Compound & Functional & Remark & Adsorption energy from the free atom (negative if bound) [eV] \\
\hline
a single S adatom on Cu(100) & RPBE & not checked against measurements & -4.467 \\
single Rh adatom on the Ag(111) surface & GGA-PBEsol & the same calculation in r2SCAN+rVV10 missed its lab check on metal adatoms & -3.402 \\
single tungsten adatom on tungsten (110) with silver on a quarter of the top-layer lattice sites & GGA-PBEsol & the same calculation in r2SCAN+rVV10 missed its lab check on metal adatoms; the added element's arrangement is assumed & -7.730 \\
individual W adatom on Rh(111) in the presence of 0.25 ML of coadsorbed N & GGA-PBEsol & the same calculation in r2SCAN+rVV10 missed its lab check on metal adatoms; the added element's arrangement is assumed & -8.627 \\